According to rev-vdW-DF2, interstitial oxygen just below the tungsten (100) surface (1.2 O atoms/nm², most stable site 2.15 to 4.3 Å deep) has a Δz of O from the topmost clean-surface atoms (positive outward) of -3.29 Å, a shortest O–W distance of 1.95 Å and a net Bader charge of O of -1.27 e.